Au1 Pd2 Pt1 (R$\bar{3}$m, #166) by r2SCAN+SOC => density of states within about 0.2 eV of the Fermi level 1.276 states/eV per atom, mean Fermi velocity 3.049 10⁵ m/s
O5 Sc2 Sr2(1 1 0) surface (C2/m, #12), 7.7 Å thin film by hybrid DFT (HSE06) => mean distance to the nearest neighbour 2.056 Å, distance between the film's outermost nuclei 6.424 Å, shortest distance between two atoms 1.925 Å